Simulation summary

DFT-LDA gives TaZrC2 [R-3m] a ρ_calc of 10.66 g/cm^3, a formation energy ΔEcp relative to the most competing phases of -18 meV/atom and a density of states at the Fermi energy of 0.28 per eV per atom.
r2SCAN+rVV10 gives the (001) face of ZnCdHg2S4 [I-42m] an IP of 5.9 eV.
r²SCAN predicts that Zn2Sn2As3N [C2] has a calculated energy gap of 0.0 eV.
r2SCAN+rVV10 predicts that Zn7WSm16Sb32 [I-42m] (remark: 4f moments left out) has a net spin moment of 0.0 μB per atom.